Simulation summary

According to r²SCAN, P on B's site in BN (F-43m) (neutral) has a shortest P–N interatomic distance of 1.65 angstrom, a spring constant for stretching between phosphorus and the closest nitrogen atom of 23.1 eV/Å², a d(P–N) for the 2nd–3rd nearest N atoms of 1.67 angstrom, a k_stretch(P–N) for the 2nd–3rd closest N atoms to P of 20.6 eV/Å², an interatomic distance r(P–N) to the 4th closest N atom of 1.85 angstrom and a P–N stretching force constant for the 4th nearest N atom of 2.2 eV/Å².